Calculated properties

crystal, space group, system, theory, result
Al5PtCo2, I4/mmm, -, r²SCAN, mean atomic volume 13.1 Å3/atom
BiAlF6, "R-3, No. 148", -, LDA, mean atomic volume 12.8 Å3/atom
Mn4NiAl5, "P4/mmm, No. 123", under biaxial strain of -1% in the (100) plane, r²SCAN, cell length c 17.29 Å; mass per unit volume 5.330 g/cm^3; average nearest-neighbor distance ⟨d_NN⟩ 2.574 Å; distance from aluminum to the closest atom in its first coordination shell 2.468 Å; longest center-to-vertex distance in the Al coordination polyhedron 2.749 Å; (100) out-of-plane strain 0.446 %
KCN5O2, Cc, -0.5% biaxial strain in the (001) plane, GLLB-SC, calculated VBM–CBM gap 4.67 eV